{"compound": "otherwise H-covered Si(001)-2×1, with its top layer of Ge", "system": "band of the symmetric B-H stretch of BH2 bonded to two Ge (one mode per cell) at the reacting site after the step B2H6(g) → BH3* + BH3(g) (at the two atoms of one dimer (bare Ge and bare Ge)), in-plane cell area of 2.4 nm²", "method": "GGA-PBEsol", "remark": "the product may have lower forms", "mean bond distance of the stretching bonds [Å]": 1.208}
{"compound": "hydroxylated (101) face of α-cristobalite SiO2 with 4.9 OH nm⁻² present as single silanols", "system": "band of the O-H stretch of hydrogen-bonded OH bonded to Si (the lower in wavenumber of 2 such; one mode per cell) at the reacting site after the step O-H* + SiPh(OMe)3 → O-SiPh(OMe)2* + MeOH, in-plane cell area of 1.6 nm²", "method": "GGA-PBEsol", "remark": "the product may have lower forms", "mean bond distance of the stretching bonds [Å]": 1.005}
{"compound": "hydroxylated monoclinic HfO2(-111), with 2.3 terminal OH and 2.3 bridging OH per nm²", "system": "band of the O-H stretch of OH bonded to Hf (one mode per cell) at the reacting site after the step Mo(CO)6 → Mo(CO)5* + CO, 1.3 nm² cell", "method": "r2SCAN+rVV10", "remark": "the product may have lower forms", "mean bond distance of the stretching bonds [Å]": 0.962, "Cartesian interatomic force constant along the bond [eV/Å²]": 49.5}
{"compound": "β-Si3N4(0001) with 6.0 Cl and 6.0 NH per nm²", "system": "band of the N-H stretch of weakly hydrogen-bonded NH bonded to two Si (9 modes per cell), in-plane cell area of 1.5 nm²", "method": "r2SCAN+rVV10", "mean bond distance of the stretching bonds [Å]": 1.013, "Cartesian interatomic force constant along the bond [eV/Å²]": 40.9, "hydrogen-bonding distance r(H···Cl) [Å]": 2.45}
{"compound": "surface-hydroxylated α-Al2O3(0001) with bridge-bonded OH at an areal density of 15.3 nm⁻²", "system": "band of the O-H stretch of hydrogen-bonded OH bonded to two Al (the higher in wavenumber of 2 such; one mode per cell) at the reacting site after the step O-H* + MoCl5 → O-MoCl4* + HCl, in-plane cell area of 1.4 nm²", "method": "GGA-PBEsol", "remark": "the product may have lower forms", "mean bond distance of the stretching bonds [Å]": 0.985}
{"compound": "dimerized Ge(100) slab (2×1 reconstruction, one terminal H per dimer atom)", "system": "band of the Ge-H stretch of GeH bonded to three Ge (3 modes per cell) at the reacting site before the step Ge-H* + MoO2Cl2 → Ge-MoO2Cl* + HCl, in-plane cell area of 1.3 nm²", "method": "r2SCAN+rVV10", "mean bond distance of the stretching bonds [Å]": 1.541, "Cartesian interatomic force constant along the bond [eV/Å²]": 15.0}
{"compound": "AlN(0001), with NH2 on three in four of the top Al atoms and NH3 on the rest", "system": "band of the Al-N stretch of NH2 bonded to Al (mixed with the motion of the slab's own bonds; wag of NH2 bonded to Al; the lower in wavenumber of 2 such; 11 modes per cell), 1.0 nm² cell", "method": "rev-vdW-DF2", "remark": "the slab has an unscreened polarization field", "mean bond distance of the stretching bonds [Å]": 1.870}